Q: What does r2SCAN+rVV10 give for CsPb2Br5 (P4/mbm)?
A: The computed minimum vertical gap between the valence and conduction bands is 3.67 eV.

Task: estimate the r2SCANh result for triclinic Mo2Hg2O7 (P-1, #2).
Answer: computed minimum vertical gap between the valence and conduction bands 3.21 eV, computed Eg^SOC 3.21 eV, crystal density 7.03 g/cc and E_hull (compound itself excluded from the hull) 17 meV per atom

Q: What does PBE0 give for Rb2SrTa2O7 (I4/mmm)?
A: The computed minimum vertical gap between the valence and conduction bands is 4.91 eV, the crystal density is 6.72 g/cc and the E_hull (compound itself excluded from the hull) is -36 meV per atom.

Task: estimate the HSE06 result for tetragonal BiYO2Cl2 (P4mm, #99).
Answer: computed minimum vertical gap between the valence and conduction bands 4.05 eV

Q: What does r2SCAN+rVV10 give for RbPdCN (P4mm)?
A: The computed minimum vertical gap between the valence and conduction bands is 1.55 eV.

Task: estimate the HSE06 result for Tl2CdTe4 (I-4).
Answer: computed minimum vertical gap between the valence and conduction bands 0.71 eV

Task: estimate the HSE06 result for monoclinic Ag3TlTe2 (C2/m, #12).
Answer: computed minimum vertical gap between the valence and conduction bands 1.04 eV

Q: What does HSE06 give for cubic Cu3Y3Sb4 (I-43d, #220)?
A: The computed minimum vertical gap between the valence and conduction bands is 0.70 eV.

Q: What does PBE give for α-AlO2H?
A: The computed minimum vertical gap between the valence and conduction bands is 5.54 eV.

Task: estimate the r2SCAN result for tetragonal ZnBeLi2Sb2 (I-42d, #122).
Answer: computed minimum vertical gap between the valence and conduction bands 1.20 eV

Task: estimate the r2SCAN+U result for triclinic Fe4MnKRbO9 (P-1, #2).
Answer: computed minimum vertical gap between the valence and conduction bands 1.60 eV

Q: What does HSE06 give for orthorhombic ZnSiN2 (Pna21)?
A: The computed minimum vertical gap between the valence and conduction bands is 5.16 eV, the crystal density is 4.90 g/cc and the E_hull (compound itself excluded from the hull) is -184 meV per atom.